Calculated properties

Mg3AuGa3Ge2 (space group P-62m) by MACE-MPA-0 (machine-learned potential) => C$_{44}$ 17.90 GPa, Hill-averaged Poisson ratio 0.363, v$_{L}$ (polycrystal) 3.646 km s⁻¹, transverse elastic wave velocity in the polycrystal 1.689 km s⁻¹, Debye temperature from elastic constants 212.8 K
CaInSnH (space group P3m1) by LDA => C$_{44}$ 27.27 GPa, Hill-averaged Poisson ratio 0.253, v$_{L}$ (polycrystal) 3.929 km s⁻¹, transverse elastic wave velocity in the polycrystal 2.259 km s⁻¹, Debye temperature from elastic constants 269.7 K
Cl$_{2}$F$_{2}$PbRb$_{2}$ (space group I4/mmm) by SevenNet-l3i5 (machine-learned potential) => C$_{44}$ 6.17 GPa, Hill-averaged Poisson ratio 0.281, v$_{L}$ (polycrystal) 3.050 km s⁻¹, transverse elastic wave velocity in the polycrystal 1.684 km s⁻¹, Debye temperature from elastic constants 181.3 K
AuGaTe2 (space group I-42d) by SOGGA => C$_{44}$ 27.56 GPa, Hill-averaged Poisson ratio 0.340, v$_{L}$ (polycrystal) 3.372 km s⁻¹, transverse elastic wave velocity in the polycrystal 1.659 km s⁻¹, Debye temperature from elastic constants 180.4 K
Cu$_{2}$HfY (space group P4/mmm) by SevenNet-0 (machine-learned potential) => C$_{44}$ 33.67 GPa, Hill-averaged Poisson ratio 0.367, v$_{L}$ (polycrystal) 3.858 km s⁻¹, transverse elastic wave velocity in the polycrystal 1.768 km s⁻¹, Debye temperature from elastic constants 223.1 K
Ga$_{3}$Ru$_{4}$Zr (space group P4/mmm) by MACE-MPA-0 (machine-learned potential) => C$_{44}$ 91.94 GPa, Hill-averaged Poisson ratio 0.299, v$_{L}$ (polycrystal) 5.736 km s⁻¹, transverse elastic wave velocity in the polycrystal 3.071 km s⁻¹, Debye temperature from elastic constants 414.7 K
ordered HgS$_{0.875}$Se$_{0.125}$ (space group P3m1) by PET-MAD-S 1.6 (machine-learned potential) => C$_{44}$ 10.21 GPa, Hill-averaged Poisson ratio 0.390, v$_{L}$ (polycrystal) 3.052 km s⁻¹, transverse elastic wave velocity in the polycrystal 1.295 km s⁻¹, Debye temperature from elastic constants 146.1 K
ordered PbSe$_{0.2}$Te$_{0.8}$ (space group R$\bar{3}$m) by SevenNet-0 (machine-learned potential) => C$_{44}$ 32.86 GPa, Hill-averaged Poisson ratio 0.272, v$_{L}$ (polycrystal) 2.901 km s⁻¹, transverse elastic wave velocity in the polycrystal 1.623 km s⁻¹, Debye temperature from elastic constants 165.5 K
AlHfZr$_{6}$ (space group P$\bar{6}$m2) by MACE-MPA-0 (machine-learned potential) => C$_{44}$ 38.60 GPa, Hill-averaged Poisson ratio 0.349, v$_{L}$ (polycrystal) 4.538 km s⁻¹, transverse elastic wave velocity in the polycrystal 2.185 km s⁻¹, Debye temperature from elastic constants 260.6 K
AgBaCd$_{2}$Si (space group I4mm) by PET-OMAD-S (machine-learned potential) => C$_{44}$ 31.41 GPa, Hill-averaged Poisson ratio 0.301, v$_{L}$ (polycrystal) 3.529 km s⁻¹, transverse elastic wave velocity in the polycrystal 1.881 km s⁻¹, Debye temperature from elastic constants 217.4 K
F$_{6}$GeHg (space group R$\bar{3}$) by PET-MAD-S 1.6 (machine-learned potential) => C$_{44}$ 17.98 GPa, Hill-averaged Poisson ratio 0.325, v$_{L}$ (polycrystal) 2.684 km s⁻¹, transverse elastic wave velocity in the polycrystal 1.367 km s⁻¹, Debye temperature from elastic constants 192.0 K
Mo$_{3}$S$_{5}$SnTe$_{3}$ (space group P3m1) by HSE06+D3(BJ) => C$_{44}$ 19.62 GPa, Hill-averaged Poisson ratio 0.217
tetragonal Ba2HFI2 (space group P-4m2, #115) by PET-MAD-S 1.6+D3(BJ) (machine-learned potential) => C$_{44}$ 19.98 GPa, Hill-averaged Poisson ratio 0.262, v$_{L}$ (polycrystal) 3.173 km s⁻¹, transverse elastic wave velocity in the polycrystal 1.801 km s⁻¹, Debye temperature from elastic constants 195.4 K
AlInTe$_{3}$ (space group R32) by PET-OMAD-S (machine-learned potential) => C$_{44}$ 9.94 GPa, Hill-averaged Poisson ratio 0.378, v$_{L}$ (polycrystal) 3.447 km s⁻¹, transverse elastic wave velocity in the polycrystal 1.528 km s⁻¹, Debye temperature from elastic constants 166.9 K
AuTbY$_{2}$Zn$_{2}$ (space group P$\bar{3}$m1) by MACE-MPA-0 (machine-learned potential) => C$_{44}$ 27.62 GPa, maximum zone-centre vibrational frequency of the computational cell 136.2 cm^-1, Hill-averaged Poisson ratio 0.296, v$_{L}$ (polycrystal) 3.641 km s⁻¹, transverse elastic wave velocity in the polycrystal 1.961 km s⁻¹, Debye temperature from elastic constants 228.6 K
GeLi$_{2}$S$_{4}$Zn (space group I$\bar{4}$2m) by PET-MAD-S 1.6 (machine-learned potential) => C$_{44}$ 25.00 GPa, Hill-averaged Poisson ratio 0.292, v$_{L}$ (polycrystal) 5.161 km s⁻¹, transverse elastic wave velocity in the polycrystal 2.799 km s⁻¹, Debye temperature from elastic constants 344.1 K
As$_{3}$Ga$_{5}$InN$_{3}$ (space group P3m1) by PET-MAD-S 1.6 (machine-learned potential) => C$_{44}$ 39.25 GPa, Hill-averaged Poisson ratio 0.309, empirically estimated Vickers hardness 6.219 GPa, v$_{L}$ (polycrystal) 5.061 km s⁻¹, transverse elastic wave velocity in the polycrystal 2.658 km s⁻¹, Debye temperature from elastic constants 342.0 K
ordered In$_{0.4}$Ga$_{0.6}$P$_{0.2}$As$_{0.8}$ (space group R3m) by GGA-PBEsol => C$_{44}$ 31.58 GPa, Hill-averaged Poisson ratio 0.268, empirically estimated Vickers hardness 5.353 GPa, v$_{L}$ (polycrystal) 4.610 km s⁻¹, transverse elastic wave velocity in the polycrystal 2.596 km s⁻¹, Debye temperature from elastic constants 296.9 K
AsN$_{2}$PTi$_{4}$ (space group P$\bar{6}$m2) by GGA-PBEsol => C$_{44}$ 180.5 GPa, Hill-averaged Poisson ratio 0.243, v$_{L}$ (polycrystal) 8.188 km s⁻¹, transverse elastic wave velocity in the polycrystal 4.769 km s⁻¹, Debye temperature from elastic constants 684.8 K
Al$_{4}$Cu (space group R$\bar{3}$m) by EAM (force field) => C$_{44}$ 29.64 GPa, Hill-averaged Poisson ratio 0.336, v$_{L}$ (polycrystal) 5.958 km s⁻¹, transverse elastic wave velocity in the polycrystal 2.959 km s⁻¹, Debye temperature from elastic constants 394.5 K
BaMnP$_{2}$Rh (space group I$\bar{4}$m2) by MACE-MPA-0 (machine-learned potential) => C$_{44}$ 33.51 GPa, Hill-averaged Poisson ratio 0.255, v$_{L}$ (polycrystal) 4.339 km s⁻¹, transverse elastic wave velocity in the polycrystal 2.488 km s⁻¹, Debye temperature from elastic constants 303.6 K
GeH$_{6}$K$_{2}$ (space group Fm$\bar{3}$m) by LDA => C$_{44}$ 15.43 GPa, Hill-averaged Poisson ratio 0.267, v$_{L}$ (polycrystal) 4.222 km s⁻¹, transverse elastic wave velocity in the polycrystal 2.380 km s⁻¹, Debye temperature from elastic constants 343.7 K
Ta$_{3}$Ti$_{2}$ (space group I4/mmm) by PET-OMat-S (machine-learned potential) (remark: doubtful: it relaxed to a cell whose proportions differ from the given one's by over 8%) => C$_{44}$ 36.58 GPa, Hill-averaged Poisson ratio 0.392, v$_{L}$ (polycrystal) 3.921 km s⁻¹, transverse elastic wave velocity in the polycrystal 1.656 km s⁻¹, Debye temperature from elastic constants 213.6 K
CaLiP (space group P4/nmm) by PET-MAD-S 1.6 (machine-learned potential) => C$_{44}$ 45.59 GPa, Hill-averaged Poisson ratio 0.202, v$_{L}$ (polycrystal) 6.628 km s⁻¹, transverse elastic wave velocity in the polycrystal 4.050 km s⁻¹, Debye temperature from elastic constants 497.1 K